Simulation summary

| Formula | Space group | System | experimental value | Theory | Result |
|---|---|---|---|---|---|
| CuPt-ordered GaP0.5As0.5 | - | - | - | PET-OMat-S+D3(BJ) (machine-learned potential) | incompressibility 75 GPa |
| VSnS4 | P2/m, no. 10 | +3% biaxial strain in the (100) plane, other dimensions held | - | PBE+D3(BJ) | mean NN distance 2.434 Å; shortest V–X distance (X in the first shell) 2.390 Å; maximum first-shell V–neighbour separation r_max 2.423 Å |
| WPCl | - | isolated sheet, +1% biaxial strain in its plane | - | DFT (PBE) | lowest optical-branch frequency at the BZ center (negative for an imaginary mode) 195.3 cm^-1 |
| tetragonal perovskite barium metatitanate | - | at 8 GPa | BaTiO3 (tetragonal, P4mm) at ambient pressure: smallest direct gap = 3.05 eV (single crystal, 298 K, from k^2 extrapolation, optical absorption edge) | hybrid DFT (HSE06) | computed smallest valence-to-conduction band gap at the same k-point 3.418 eV |